G₀W₀@HSE06 (with r²SCAN's spin-orbit coupling added) run on orthorhombic lanthanum scandium oxide (space group Pnma, No. 62), start: HSE06 finished: excess of the least direct gap over the band gap by G0W0 from HSE06 with spin-orbit coupling = 0.00 eV